Calculated properties

reaction Rh(hfac)(CO)2* → Rh(CF3C(O)CC(CF3)O)(CO)2* + H* on Rh(100), hfac: hexafluoroacetylacetonate / rev-vdW-DF2 (remark: this method puts whole depositions too far uphill) / reaction energy for separately adsorbed reactants and products: 0.31 eV
the reaction OC(O)CC(O)O* → OC(O)CCO* + O* on Ir(100) / RPBE//rev-vdW-DF2 (remark: not checked against measurements) / reaction energy for separately adsorbed reactants and products: 0.27 eV
dissociation of adsorbed Al(C2H5)2(CH3O) into adsorbed Al(C2H5)(CH3O) and C2H5 on the Al-terminated (110) surface of D0₂₃ ZrAl3 / r2SCAN+rVV10//rev-vdW-DF2 (remark: this method puts whole depositions too far uphill) / reaction energy for separately adsorbed reactants and products: -0.09 eV